Calculated properties

At the r2SCAN+D3(BJ)-ATM level, the neutral Rb vacancy (V_Rb) (9-fold site) in Rb2PdSSe (Cmc21, orthorhombic) (30-atom cell) (remark: doubtful) shows a M_tot per cell of 0.985 μB.

At the r2SCAN+D3(BJ)-ATM level, LaAu2ZnGa2(11-20) (P-3m1, trigonal) (4.4 Å film) shows a mean density of states in a window of roughly ±0.2 eV centred on EF of 0.617 states/eV per atom.

According to rev-vdW-DF2, Zr2SSe3 (P-1, triclinic) has a V/N of 25.4 Å^3/atom.

At the DFT (PBEsol) level, HfZr2Ru3Co3Al3 (Imm2, orthorhombic) shows a V/N of 14.2 Å^3/atom.

At the HSEsol level, the (110) surface of La5Cu4Zn (P4/mmm) (7.6 Å film) (remark: doubtful: it includes the strain energy of another functional's geometry) shows a surface energy of 0.92 J/m2.

According to HSEsol, neutral Ca on the Y site (Ca_Y) in Ca3YPt4 (I4/mmm, tetragonal) (32-atom cell) has a mean density of states in a window of roughly ±0.4 eV centred on EF of 0.218 states/eV per atom.

According to r2SCAN meta-GGA, Y2Sc3(110) (I4/mmm, tetragonal) (7.1 Å film) has a WF of 2.94 eV.

According to vdW-DF2, ScAuSnS2Se(010) (Cmcm, orthorhombic) (21.0 Å film) (remark: doubtful: it includes the strain energy of another functional's geometry) has a surface energy of 0.26 J/m2.

At the PET-OMAD-S (machine-learned potential) level, VMo2B2 (P4/mbm, tetragonal) shows a G_Hill of 180.5 GPa, a polycrystalline Young's modulus (Hill) of 444.8 GPa, an elastic constant C11 of 511.0 GPa, an elastic constant C12 of 151.6 GPa, an elastic constant C13 of 165.2 GPa and an elastic constant C33 of 502.1 GPa.

According to HSE06 hybrid DFT, a sheet of Ni2SeS3 has an ionisation energy of 5.80 eV.

At the r2SCAN+rVV10 level, Cs replacing Rb (Cs_Rb) (10-fold site) in Rb5CoTeO2 (P4/mmm, tetragonal) (1 in 20) shows a M_tot per cell of 8 μB and a highest spin moment of any atom of 1.769 μB.

At the BEEF-vdW level, a (110) film of Ti2NbCo (about 8 Å thick (on the ordered crystal's own axes), with Ni for the outermost Co) shows a calculated energy gap of 0.00 eV.